a mean-field microkinetic model on optB88-vdW//rev-vdW-DF2 (worse than guessing on published processes) gives thermal ALD of Ru on Ru(0001) from RuF5, then NH3, then H2 (doses: 10 Pa for 2 s then 100 Pa for 10 s then 100 Pa for 10 s, with 5 s purges) (remark: this model missed its lab check; self-limited growth) a net GPC (Ru, 100 °C) of 1.4 atoms/nm² and a net GPC (Ru, 400 °C) of 0.74 atoms/nm².
HISS gives an As vacancy near the interface of pseudomorphic Al0.25Ga0.75As on GaAs(001) (2.1 Å into the Al0.25Ga0.75As from interface 1, at a site bonded to 1 Al + 3 Ga) (remark: one site in one model; not converged with the cell's size; the same calculation in HSE06 missed its lab check) a Hubbard U of the defect level, U_eff, with q = 0 as the middle charge state of -0.08 eV, a Hubbard U of the defect level, U_eff, with q = -1 as the middle charge state of 0.55 eV and a Hubbard U of the defect level, U_eff, with q = -2 as the middle charge state of -0.13 eV.
r2SCAN+rVV10 predicts that a single CuInP₂S₆-type layer of CuBiP₂S₆ (lowest form kept from a search in a 2×1 cell, on the polar form's lattice, space group P21) (remark: not checked against measurements; only roughly relaxed, and may have returned to the polar or another known form) has an energy relative to the polar phase of 3 meV per 10-atom cell, a magnitude of ΔV across it of 0.00 V and a geometric thickness (between the outermost planes of atomic centers) of 3.88 Å.
rev-vdW-DF2 gives the loss of one H atom from adsorbed CH₃C(O)CHC(CH₂)O to the Ir(100) surface, leaving CH₂C(O)CHC(CH₂)O* and H* (remark: not checked against measurements) a reaction energy with each species adsorbed separately of -0.48 eV.
HSE06-D3(BJ)//r2SCAN+rVV10 gives the etch step (*Ge)(*GeH)2Ge(OH) + HF(g) → (*GeH)2GeF(OH) + *GeH (HF breaking the Ge-Ge back bond) on H-terminated Ge(110) (one H per surface Ge atom) (1.36 nm² cell) (remark: its k-points omit Γ, so the gap may be too wide) a calculated band gap of the thin slab before the reaction step, including surface states of 2.47 eV, an E_HOMO (slab, before reaction, vs. vacuum) of -5.30 eV, a pre-reaction lowest unoccupied energy level of the slab with respect to vacuum of -2.83 eV, a calculated gap between the highest occupied and lowest unoccupied levels of the thin slab at the TS, including surface states of 2.08 eV and a calculated HOMO–LUMO gap of the thin slab with the reaction products adsorbed, including surface states of 2.50 eV.
DD-PBE0 on HSE06 geometries predicts that a defect pair of an interstitial K atom and substitutional Ga on the Si site in alpha-quartz SiO₂ (P3₂21) (charge +1, spin 1/2, about C1 symmetry, nucleus: K with 8 O at 2.42 to 3.07 Å, part of the defect, 3.27 Å from the atom with the most spin) (remark: HSE06, which gave the structure, may spread the hole too far; the isotropic part lacks core polarization) has an isotropic hyperfine constant a_iso of potassium-39 of -0.19 MHz and a b for ³⁹K (A∥ = a + 2b) of 0.07 MHz.
rev-vdW-DF2 with HSE06 band edges predicts that substitutional Bi on the Al site in cubic AlP (with the pure elements as reservoirs) (remark: not checked against measurements) has an E_form (EF at midgap) of 3.03 eV and an equilibrium charge state for a mid-gap Fermi level of 1 e.
PBEsol on HSE06 geometries gives an N vacancy (charge -1; 0.6 Å into the GaN from the interface; nearest its centre are Ga at 1.8 Å, Ga at 1.8 Å and Ga at 1.9 Å) in a stack of SiO₂ on (11̄00)-oriented GaN (remark: atoms' shifts narrowly missed their lab check; one small model of the interface) a defect-induced initial-state N 1s binding-energy shift for one atom 3.3 Å from the defect center (higher-valued of 2 site types at that distance) of -0.62 eV, a change in initial-state Si 2p binding energy caused by the defect at one atom 3.3 Å from its centre of -0.45 eV, a change in initial-state O 1s binding energy caused by the defect at one atom 3.4 Å from its centre of -0.58 eV and a change in initial-state N 1s binding energy caused by the defect at one atom 3.4 Å from its centre of -0.71 eV.
r2SCAN with HSE06 band edges gives substitutional Cd on the Nb site in ferroelectric LiNbO₃ (R3c) (remark: a further charge may be stable) a max. stable charge state q of 3 e and a lowest thermodynamically stable charge state of -3 e.
r2SCAN gives interstitial O atom in the vicinity of the a-HfO₂/a-In₃GaZn₂O₈ interface (4.3 Å into the amorphous In3GaZn2O8 from interface 2, bonded to 1 In + 2 O at charge +2, bonded to 3 In + 1 Zn at charge -2) (remark: one site in one model; includes a wider rearrangement of the stack; not converged with the cell's size; the same calculation in HSE06 missed its lab check) a Hubbard U of the defect level, U_eff, with q = -1 as the middle charge state of -0.32 eV.
harmonic transition-state theory on RPBE//rev-vdW-DF2 gives O₂* → 2 O* on acac-precovered Rh(211) (1.7 acac/nm²) (1.78 nm² cell, acac: acetylacetonate) (remark: an adsorbed state may be short-lived) a log10 of the forward rate constant in s⁻¹ at 200 °C of 11.4, a log10 of the forward rate constant in s⁻¹ at 300 °C of 11.7 and a log10 of the forward rate constant in s⁻¹ at 400 °C of 11.9.
PBEsol ΔSCF on HSE06 geometries gives an O atom (bonded to 2 Al at 1.88 to 1.93 Å and 1 Ge at 1.89 Å; 3.4 Å from the defect's centre; 1.2 Å into the amorphous Al2O3 from the interface) at a Ge dangling bond (backed by three Ge) with N in place of the Ge (charge 0; 1.1 Å into the Ge from the interface) in a stack of Al₂O₃ on (001) germanium (remark: atoms' shifts narrowly missed their lab check; one small model of the interface) an O 1s BE shift (reference: mean peak position inside the amorphous Al₂O₃, defect absent) of -0.53 eV, an initial-state term of the O 1s XPS chemical shift, measured from the mean peak position within the amorphous Al₂O₃ layer of the model without the defect of 0.59 eV and a core-hole screening part of the oxygen 1s XPS peak shift from the mean position inside the defect-free amorphous Al₂O₃ layer of -1.12 eV.